Crystal	Method	Remark	E_segr vs the solute in its ground-state site in bulk Mo (<0 = bound) [eV]
intergranular diffusion of tantalum along the Σ5(310)[001] symmetrical tilt boundary of bcc molybdenum	DFT-r2SCAN	this method missed its lab check	0.03